Within r2SCAN, NaCl2F8 (C2/c) is found to have an absolute value of eQV_zz/h at the chlorine nucleus of 113 MHz and a maximum chlorine nuclear quadrupole resonance (NQR) frequency of 56.5 MHz.